Computed values

Task: estimate the DFT (PBE) result for a (010) slab of iron diantimonide (FeSb2) [Pnnm] (6.5 Å thick layer).
Answer: mean NN distance 2.554 angstrom, film thickness measured between the outermost atomic centers 5.268 angstrom and shortest nearest-neighbor distance 2.544 angstrom